Calculated properties

formula & system & functional & remark & result \\
\hline
SiClI$_3$(ads) → SiI$_3$(ads) + Cl(ads) on NiSi(010) (Ni/Si termination, b < a < c) & - & r2SCAN+rVV10//rev-vdW-DF2 & the same calculation in rev-vdW-DF2 missed its lab check; it probably has a faster way to split; only an estimate, as no saddle converged; a reactant or product has no intact minimum & energy of the transition state relative to the gas-phase reactant -1.49 eV \\
decomposition of adsorbed Ru(CH$_2$CHCHCH$_2$)(CO)$_3$ to adsorbed Ru(CO)$_3$ and adsorbed CH$_2$CHCHCH$_2$ on Ru(0001) with 10.1 preadsorbed O atoms per nm² & supercell area of 1.59 nm² & rev-vdW-DF2 & this method missed its lab check on clean surfaces' barriers; the barrier may be too high, as the path starts above the reactants' lowest state; only an estimate, as no saddle converged & energy of the transition state relative to the gas-phase reactant -0.76 eV; energy of the transition state less that on the clean surface, both relative to the gas 3.15 eV \\